Computed values

Formula & Symmetry & System & Method & Remark & Result \\
\hline
Zn$_5$Ag$_4$Hf & No. 123 & (110) surface plane, 4.3-Å-thick slab & r²SCAN & - & average distance from each atom to its closest neighbor 2.653 Å; film thickness measured between the outermost atomic centers 3.064 Å; smallest interatomic separation 2.621 Å \\
HgCs$_2$ClBr$_3$ & No. 71 & (100) surface plane, 13.6-Å-thick slab & HSE & - & average distance from each atom to its closest neighbor 2.979 Å; film thickness measured between the outermost atomic centers 11.55 Å; smallest interatomic separation 2.629 Å \\
NaTl2CrCl6 & P-3m1 & (10-10) surface, 6.0 Å film & HSE & - & average distance from each atom to its closest neighbor 2.568 Å; film thickness measured between the outermost atomic centers 3.791 Å; smallest interatomic separation 2.346 Å \\
Ga$_2$InN$_2$As & No. 44 & (100) surface plane, 6.9-Å-thick slab & r²SCAN & - & average distance from each atom to its closest neighbor 2.032 Å; film thickness measured between the outermost atomic centers 5.962 Å; smallest interatomic separation 1.907 Å \\
ThOI2 & R3m & sheet, 2 layers & r2SCAN+D3(BJ) & - & average distance from each atom to its closest neighbor 2.827 Å; thickness between the outermost atoms 12.97 Å; mean interlayer distance 8.222 Å \\
IrGaAl4 & I41/amd & (010) surface, 6.3 Å film & r²SCAN & - & average distance from each atom to its closest neighbor 2.484 Å; film thickness measured between the outermost atomic centers 4.672 Å; smallest interatomic separation 2.447 Å \\
InPt$_2$Np$_2$ & No. 127 & (100) surface plane, 7.6-Å-thick slab & GGA-PBEsol & not the ground state & average distance from each atom to its closest neighbor 2.822 Å; film thickness measured between the outermost atomic centers 6.097 Å; smallest interatomic separation 2.786 Å \\
SnY$_2$C & No. 194 & (11$\bar{2}$0) surface plane, 5.4-Å-thick slab & r²SCAN & - & average distance from each atom to its closest neighbor 2.502 Å; film thickness measured between the outermost atomic centers 3.479 Å; smallest interatomic separation 2.291 Å \\
MgC2 & P42/mnm & (100) surface, 7.8 Å film & HSE & - & average distance from each atom to its closest neighbor 1.550 Å; film thickness measured between the outermost atomic centers 6.755 Å; smallest interatomic separation 1.243 Å \\
AlPtTh & No. 189 & (10$\bar{1}$0) surface plane, 12.5-Å-thick slab & r²SCAN & - & average distance from each atom to its closest neighbor 2.769 Å; film thickness measured between the outermost atomic centers 11.35 Å; smallest interatomic separation 2.599 Å \\
ordered Zr$_{0.5}$Ti$_{0.5}$O$_2$ & No. 113 & (100) surface plane, 7.1-Å-thick slab & GGA-PBEsol & - & average distance from each atom to its closest neighbor 1.912 Å; film thickness measured between the outermost atomic centers 6.726 Å; smallest interatomic separation 1.815 Å \\
Au$_3$Pd$_4$ & No. 71 & (110) surface plane, 11.4-Å-thick slab & r²SCAN & - & average distance from each atom to its closest neighbor 2.805 Å; film thickness measured between the outermost atomic centers 9.320 Å; smallest interatomic separation 2.788 Å \\
Cu$_2$Ni & No. 164 & (0001) surface plane, 12.2-Å-thick slab & r²SCAN & - & average distance from each atom to its closest neighbor 2.479 Å; film thickness measured between the outermost atomic centers 10.16 Å; smallest interatomic separation 2.473 Å \\
AlAg$_6$ & No. 148 & (0001) surface plane, 4.7-Å-thick slab & r²SCAN & - & average distance from each atom to its closest neighbor 2.795 Å; film thickness measured between the outermost atomic centers 2.427 Å; smallest interatomic separation 2.760 Å \\
Pd2Au2Ag3 & C2/m & (110) surface, 11.0 Å film & r²SCAN & - & average distance from each atom to its closest neighbor 2.777 Å; film thickness measured between the outermost atomic centers 10.29 Å; smallest interatomic separation 2.744 Å \\
Pt$_2$TiZrSi$_2$ & No. 26 & (010) surface plane, 14.9-Å-thick slab & r²SCAN & - & average distance from each atom to its closest neighbor 2.507 Å; film thickness measured between the outermost atomic centers 13.57 Å; smallest interatomic separation 2.365 Å \\
ZrK$_2$F$_6$ & No. 15 & (110) surface plane, 11.3-Å-thick slab & HSE & - & average distance from each atom to its closest neighbor 2.204 Å; film thickness measured between the outermost atomic centers 10.06 Å; smallest interatomic separation 2.017 Å \\
ordered Sn$_{0.5}$Ge$_{0.5}$Te & No. 26 & atomically thin sheet, 3-layer stack & r2SCAN+rVV10 & - & average distance from each atom to its closest neighbor 2.801 Å; thickness between the outermost atoms 14.93 Å; mean interlayer distance 5.998 Å \\
Pt4ZnAl3 & I4/mmm & (100) surface, 4.0 Å film & r²SCAN & - & average distance from each atom to its closest neighbor 2.516 Å; film thickness measured between the outermost atomic centers 2.519 Å; smallest interatomic separation 2.476 Å \\
In$_2$MgSr$_3$ & No. 123 & (110) surface plane, 11.5-Å-thick slab & r²SCAN & - & average distance from each atom to its closest neighbor 3.442 Å; film thickness measured between the outermost atomic centers 9.016 Å; smallest interatomic separation 3.411 Å \\
Cu8Sb & I4/mmm & (100) surface, 7.8 Å film & r²SCAN & - & average distance from each atom to its closest neighbor 2.428 Å; film thickness measured between the outermost atomic centers 6.262 Å; smallest interatomic separation 2.350 Å \\
NiCoLa$_2$O$_6$ & No. 148 & (11$\bar{2}$0) surface plane, 5.4-Å-thick slab & r²SCAN & - & average distance from each atom to its closest neighbor 1.954 Å; film thickness measured between the outermost atomic centers 4.763 Å; smallest interatomic separation 1.763 Å \\
InNiCoSb & No. 4 & (100) surface plane, 9.7-Å-thick slab & r²SCAN & - & average distance from each atom to its closest neighbor 2.516 Å; film thickness measured between the outermost atomic centers 9.250 Å; smallest interatomic separation 2.431 Å \\
Ti2Ge & P63/mmc & (11-20) surface, 13.4 Å film & r²SCAN & - & average distance from each atom to its closest neighbor 2.627 Å; film thickness measured between the outermost atomic centers 11.64 Å; smallest interatomic separation 2.588 Å \\
Ni$_2$TiHfSi$_2$ & No. 31 & (100) surface plane, 5.5-Å-thick slab & r²SCAN & - & average distance from each atom to its closest neighbor 2.381 Å; film thickness measured between the outermost atomic centers 4.041 Å; smallest interatomic separation 2.239 Å \\
CuTi$_4$Si$_4$ & No. 12 & (010) surface plane, 3.6-Å-thick slab & r²SCAN & - & average distance from each atom to its closest neighbor 2.429 Å; film thickness measured between the outermost atomic centers 2.172 Å; smallest interatomic separation 2.364 Å \\
Nb$_2$Cu$_3$O$_8$ & No. 2 & (010) surface plane, 4.8-Å-thick slab & r²SCAN & not the ground state & average distance from each atom to its closest neighbor 1.859 Å; film thickness measured between the outermost atomic centers 7.376 Å; smallest interatomic separation 1.707 Å \\
ZnV$_2$N & No. 166 & (11$\bar{2}$0) surface plane, 5.7-Å-thick slab & r²SCAN & - & average distance from each atom to its closest neighbor 2.082 Å; film thickness measured between the outermost atomic centers 4.642 Å; smallest interatomic separation 1.851 Å \\
Pt5Ni7 & C2/m & (001) surface, 16.4 Å film & GGA-PBEsol & - & average distance from each atom to its closest neighbor 2.518 Å; film thickness measured between the outermost atomic centers 14.81 Å; smallest interatomic separation 2.458 Å \\
FeCo2B & Pnma & (010) surface, 16.3 Å film & GGA-PBEsol & - & average distance from each atom to its closest neighbor 2.018 Å; film thickness measured between the outermost atomic centers 15.31 Å; smallest interatomic separation 1.959 Å \\
Y2CoSi2 & C2/m & (010) surface, 8.2 Å film & r²SCAN & - & average distance from each atom to its closest neighbor 2.520 Å; film thickness measured between the outermost atomic centers 6.344 Å; smallest interatomic separation 2.243 Å \\
InSb$_3$Se$_6$ & No. 11 & (010) surface plane, 6.1-Å-thick slab & GGA-PBEsol & - & average distance from each atom to its closest neighbor 2.569 Å; film thickness measured between the outermost atomic centers 4.263 Å; smallest interatomic separation 2.459 Å \\